Simulation summary

Crystal, System, Theory, Remark, E_ad (negative values indicate attraction to the surface) [eV]
iPrOH adsorbed on amorphous SiO2 with 4.1 F per nm², "coverage 0.69 per nm², intact", HSE06-D3//r2SCAN+rVV10, "not checked against measurements; one small patch, and a learned potential made the glass; the surface is metastable, as it has a lower form", -0.58